a (010)-oriented Au3Cu2In surface in No. 65 (6.5 Å thick) was studied in PBEsol, where its γ_surf equals 0.9 J/m2.
Within MACE-MPA-0 (machine-learned potential), the (100) surface of HfNiGe2 in P4/nmm (5.7 Å film) is found to have a γ_surf of 1.6 J/m2.
Within HSE06, a (010)-oriented MgPb3S3Se surface in No. 8 (4.1 Å thick) is found to have a γ_surf of 0.2 J/m2.
Within HISS, a (100)-oriented ordered InP0.4As0.2Sb0.4 surface in No. 44 (8.7 Å thick) (remark: doubtful: it includes the strain energy of another functional's geometry) is found to have a γ_surf of 0.6 J/m2.
Within PBEsol, a (110)-oriented ordered CoIn0.2Al0.8 surface in No. 123 (8.0 Å thick) is found to have a γ_surf of 2.2 J/m2.
Within r²SCAN, a (0001)-oriented MnFe3 surface in No. 194 (5.8 Å thick) is found to have a γ_surf of 2.1 J/m2.
Within EAM (force field), a (100)-oriented W6Mo surface in No. 139 (7.9 Å thick) is found to have a γ_surf of 2.9 J/m2.
Within r²SCAN, a (100)-oriented Ni4ZnAl surface in No. 12 (15.3 Å thick) is found to have a γ_surf of 2.4 J/m2.
Within PBEsol, a (100)-oriented Cu2PS4 surface in No. 121 (13.3 Å thick) is found to have a γ_surf of 0.4 J/m2.
a (100)-oriented K2CdCl4 surface in No. 12 (17.2 Å thick) was studied in HSE06, where its γ_surf equals 0.2 J/m2.
Within PBEsol, the (100) surface of CaFe2SiP in I4mm (5.8 Å film) is found to have a γ_surf of 2.1 J/m2.
Within HSE06, a (100)-oriented CaPd2GeSi surface in No. 107 (8.4 Å thick) (remark: doubtful: it includes the strain energy of another functional's geometry) is found to have a γ_surf of 1.1 J/m2.
Within r²SCAN, the (010) surface of Pd6Ag5Bi in Cmmm (12.5 Å film) is found to have a γ_surf of 1.3 J/m2.
Within r²SCAN, a (100)-oriented HgZn2S2Te surface in No. 44 (4.0 Å thick) is found to have a γ_surf of 0.2 J/m2.
a (110)-oriented Co4NiAl5 surface in No. 123 (8.0 Å thick) was studied in MEAM (force field), where its γ_surf equals 1.7 J/m2.
Within MACE-MPA-0 (machine-learned potential), a (110)-oriented Ag2PdO2 surface in No. 12 (11.3 Å thick) is found to have a γ_surf of 1.0 J/m2.
a (101)-oriented WPt3Cu2 surface in No. 123 (5.4 Å thick) was studied in PET-OMat-S (machine-learned potential), where its γ_surf equals 1.8 J/m2.
a (110)-oriented Sc4AgZn5 surface in No. 123 (9.3 Å thick) was studied in HSEsol (remark: doubtful: it includes the strain energy of another functional's geometry), where its γ_surf equals 1.4 J/m2.
a (100)-oriented TaMoO4 surface in No. 109 (10.3 Å thick) was studied in PBEsol+U (remark: doubtful: it includes the strain energy of another functional's geometry), where its γ_surf equals 1.4 J/m2.
Within PET-OMat-S (machine-learned potential), a (110)-oriented Ta2MnFe surface in No. 225 (4.3 Å thick) is found to have a γ_surf of 2.4 J/m2.
a (010)-oriented ordered Sn0.75Ge0.25O2 surface in No. 71 (9.9 Å thick) was studied in HSE06, where its γ_surf equals 1.2 J/m2.
Within r²SCAN, a (11-20)-oriented ordered Ga0.4Al0.6P surface in No. 160 (7.7 Å thick) is found to have a γ_surf of 1.0 J/m2.
a (100)-oriented TlFeS2 surface in No. 12 (5.0 Å thick) was studied in mBEEF (remark: doubtful: it includes the strain energy of another functional's geometry), where its γ_surf equals 0.0 J/m2.
a (001)-oriented beta-CsBiS2 surface (3.6 Å thick) was studied in PBEsol, where its γ_surf equals 0.3 J/m2.
a (100)-oriented V3PtN surface in No. 12 (8.8 Å thick) was studied in r²SCAN+SOC (remark: doubtful: it includes the strain energy of another functional's geometry), where its γ_surf equals 2.7 J/m2.
The (001) surface of TlCl in Fm-3m (12.7 Å film) was studied in PET-MAD-S 1.6 (machine-learned potential), where its γ_surf equals 0.1 J/m2.
a (110)-oriented SrBiBS4 surface in No. 12 (11.2 Å thick) was studied in WC (remark: doubtful: it includes the strain energy of another functional's geometry), where its γ_surf equals 0.4 J/m2.
Within PET-OMat-S (machine-learned potential), a (10-11)-oriented AlB2-type TaB2 surface (16.6 Å thick) is found to have a γ_surf of 1.6 J/m2.
The (100) surface of Mg2HgZn2Se5 in I-4m2 (6.2 Å film) was studied in PET-MAD-S 1.6 (machine-learned potential), where its γ_surf equals 0.5 J/m2.
The (001) surface of V4GaS8 in F-43m (9.5 Å film) was studied in PET-OMat-S (machine-learned potential), where its γ_surf equals 0.3 J/m2.
a (101)-oriented Pd5Cu4 surface in No. 139 (10.1 Å thick) was studied in HSE03 (remark: doubtful: it includes the strain energy of another functional's geometry), where its γ_surf equals 1.5 J/m2.
a (100)-oriented UWC2 surface in No. 62 (11.2 Å thick) was studied in HSE06 (remark: doubtful: it includes the strain energy of another functional's geometry), where its γ_surf equals 3.7 J/m2.